First-principles data

| Formula | Symmetry | Case | Theory | Remark | Result |
|---|---|---|---|---|---|
| HfZr3Al2C2 | P3m1 | F substituting for C (next to 6 Zr), 1 in 8 | r2SCAN meta-GGA | - | density of states within about 0.4 eV of the Fermi energy 0.385 states/eV per atom |
| Fe4PdNi7 | P-1, No. 2 | neutral Pd on the Fe site (PdFe) (next to 3 Fe, 8 Ni and 1 Pd), 24-atom supercell, referenced to the pure elements | OFR2 | doubtful: it includes the strain energy of another functional's geometry | defect formation enthalpy ΔH_f -0.04 eV |